1. TaW2Co (Fm-3m, #225): PBEsol+SOC (remark: not the ground state) computed band gap 0.00 eV
2. barium monoselenide (P63/mmc, #194): GW (G₀W₀@HSE06) computed band gap 3.11 eV [experiment: BaSe (NaCl type, Fm-3m): band gap = 3.42 eV (single crystal, 2 K, indirect, X conduction band to Gamma valence band)]